DFT results

[DFT (r2SCAN)] orthorhombic MgO₂Zn (space group #25), neutral Zn vacancy (site 1 of 3), calculated in a cell of 32 atoms: mean radial displacement of the defect's first coordination shell (positive outward) = 0.212 angstrom, largest host-atom relaxation distance = 0.237 angstrom
[SevenNet-0 (machine-learned potential)] orthorhombic Co₂SiZn (space group #65): bulk modulus B_0 = 230 GPa
[DFT-LDA] orthorhombic SiP2 (space group Pnma): directionally averaged hole effective mass (harmonic mean) = 0.678 m_e
[hybrid DFT (HSE06)] rhombohedral Co₃Ga₄ (space group #166), Ru-for-Co substitution (11-fold site), on 1 of 12 sublattice sites: N(E) within ~0.4 eV of E_F = 0.424 states/eV per atom
[hybrid DFT (HSE06)] orthorhombic CaSe₄Sn₃ (space group #65), neutral Sn vacancy (site 2 of 2), 32-site supercell, all Δμ = 0 relative to the elemental phases (remark: doubtful: it includes the strain energy of another functional's geometry): formation energy = 1.07 eV
[LDA+U] CuO (space group I4/m): N(E) within ~0.4 eV of E_F = 0.514 states/eV per atom
[hybrid DFT (HSE06)] tetragonal GaInPd₂ (space group #123), Sn-for-In substitution, on 1 of 8 sublattice sites: N(E) within ~0.4 eV of E_F = 0.270 states/eV per atom
[r2SCAN+D3(BJ)] triclinic ReS₄W (space group #2), nanosheet, 1 monolayer: mean nearest-neighbor separation = 2.383 angstrom, thickness d from the bottommost to the topmost atom = 3.540 angstrom, lattice parameter a = 6.433 angstrom, b-axis lattice constant = 6.435 angstrom
[DFT (r2SCAN)] BaMgCuAs2 (space group I-4m2), neutral Cu vacancy, 25-atom cell: mean radial displacement of the defect's first coordination shell (positive outward) = 0.232 angstrom, largest host-atom relaxation distance = 0.232 angstrom
[DFT (PBEsol)] cubic ruthenium diselenide(001) surface, 6.0 Å thick film: E_vac − E_VBM = 4.88 eV
[SevenNet-l3i5 (machine-learned potential)] orthorhombic La₂O₅Sr₂ (space group #64), Ba-for-La substitution, on 1 of 8 sublattice sites: energy of substitution = 3.30 eV
[HISS] monoclinic InNa₅S₄(100) surface (space group #11), 13.4 Å thick film: calculated band gap = 3.31 eV
[hybrid DFT (HSE06)] orthorhombic Al₅Sc₆Zn (space group #65), neutral interstitial N atom, calculated in a cell of 36 atoms: N(E) within ~0.4 eV of E_F = 0.327 states/eV per atom
[DFT (PBEsol)] tetragonal MoSn₅ (space group #140): elastic constant C33 = 189.1 GPa, elastic constant C44 = 41.62 GPa, Poisson's ratio ν_H in the Hill approximation = 0.258, speed of sound (longitudinal, polycrystalline) = 4.240 km/s, polycrystalline shear wave velocity = 2.421 km/s, elastic Debye temperature θ_D = 280.6 K
[hybrid DFT (HSE06)] tetragonal Ag₄BaSb₂(100) surface (space group #136), 12.7 Å thick film (remark: doubtful: it includes the strain energy of another functional's geometry): surface energy per unit area = 0.55 J/m²
[hybrid DFT (HSE06)] LuF3 (space group Pm-3m), neutral Lu vacancy, 32-atom cell: calculated energy separation between the highest filled and lowest empty states = 3.904 eV, total magnetic moment per cell = 3 μB, maximum site-projected spin moment = 0.484 μB